Computed values

We ran r2SCAN with HSE06 band edges on Hᵢ in scheelite SrWO₄ and found that its transition level above valence band (+1/-1) is 4.20 eV and its transition level below conduction band (+1/-1) is 1.84 eV.

We ran r2SCAN with HSE06 band edges on Mg vacancy in MgCdO2 in R-3m and found that its transition level above valence band (-1/-2) is 1.10 eV and its transition level below conduction band (-1/-2) is 1.83 eV.